{"compound": "interstitial N at the coincidence interface of NiAl(110) with Ta-terminated WC-type TaN(0001)", "system": "solute coverage 1 atom per 1.51 nm², 13:20 coincidence cell, 16.1° rotation, TaN strained 1.5% and -0.6%", "method": "PBEsol", "remark": "not checked against measurements; an idealized interface, with no sites tried inside the TaN", "segregation energy from an interstitial site in bulk NiAl (negative if bound) (most stable site) [eV]": -2.80}
{"compound": "interstitial O at the coincidence interface of NiAl(110) with O-terminated α-quartz SiO2(0001)", "system": "solute coverage 1 atom per 1.74 nm², 15:8 coincidence cell, 30° rotation, SiO2 strained 2.9% and 0.8%", "method": "PBEsol", "remark": "not checked against measurements; an idealized interface, with no sites tried inside the SiO2; the partner has distorted", "segregation energy from an interstitial site in bulk NiAl (negative if bound) (most stable site) [eV]": -2.89}
{"compound": "C at an interstitial site of the Σ5 (310)[001] symmetrical tilt boundary in CsCl-structured NiAl", "system": "Γ = 1/0.78 atoms/nm²", "method": "RPBE", "remark": "not checked against measurements", "segregation energy from an interstitial site in bulk NiAl (negative if bound) (most stable site) [eV]": -1.57}
{"compound": "interstitial O at the coincidence interface of NiAl(110) with Si-terminated 3C-SiC(111)", "system": "solute coverage 1 atom per 1.16 nm², 10:14 coincidence cell, 10.9° rotation, SiC strained 1.4% and -0.6%", "method": "r2SCAN", "remark": "not checked against measurements; an idealized interface, with no sites tried inside the SiC", "segregation energy from an interstitial site in bulk NiAl (negative if bound) (most stable site) [eV]": -3.39}